Computed values

Compound  Theory  Work of separation per unit area [J m-2]  Closest atomic contact across the interface [Å]  Interface dipole barrier [eV]
Fm-3m Li2O(111) grown on Pmc21 InGaN2(010) [wurtzite (10-10)]  r2SCAN+rVV10  1.59  1.95  -3.11